Computed values

[r²SCAN] K2Na2OsO6 in #12: shortest Os–O distance = 1.85 angstrom, shortest Na–O distance = 2.33 angstrom, shortest K–O distance = 2.63 angstrom
[r2SCAN+U] CrCmTeO6 in #163: shortest Te–O distance = 1.93 angstrom, shortest Cr–O distance = 1.99 angstrom, shortest Cm–O bond length = 2.38 angstrom
[r²SCAN] Ca4Ni4Ge3 in #63: shortest Ni–Ge distance = 2.38 angstrom, shortest Ca–Ni distance = 2.89 angstrom, shortest Ca–Ge distance = 2.91 angstrom
[r²SCAN] ScCoZn11 in #12: shortest Co–Zn distance = 2.48 angstrom, d_NN(Zn–Zn) = 2.50 angstrom, shortest Sc–Zn distance = 3.01 angstrom
[r²SCAN] Au4In in #12: d_NN(Au–Au) = 2.92 angstrom, shortest Au–In distance = 2.92 angstrom
[r²SCAN] Ca2(SO3)(SO4) in P-1: shortest S–O distance = 1.47 angstrom, shortest Ca–O distance = 2.32 angstrom
[r²SCAN] Zr3Rh2Ag in #123: shortest Zr–Rh distance = 2.83 angstrom, shortest Zr–Ag distance = 2.99 angstrom
[r²SCAN] Ba3Hg10In in #71: d_NN(Hg–Hg) = 2.89 angstrom, shortest Hg–In distance = 3.05 angstrom, shortest Ba–Hg distance = 3.51 angstrom
[r2SCAN+U] Co2O3 in Pbca: shortest Co–O distance = 1.87 angstrom
[r2SCAN+rVV10] RbLi2SbI6 in #148: shortest Li–I distance = 2.96 angstrom, shortest Sb–I distance = 3.02 angstrom, shortest Rb–I distance = 3.62 angstrom
[r²SCAN] LaGeS3 in #33: shortest Ge–S distance = 2.27 angstrom, shortest La–S distance = 2.98 angstrom
[r2SCAN+rVV10] TlInPaBr6 in #163: shortest Pa–Br distance = 2.81 angstrom, shortest In–Br distance = 3.24 angstrom, shortest Tl–Br distance = 3.28 angstrom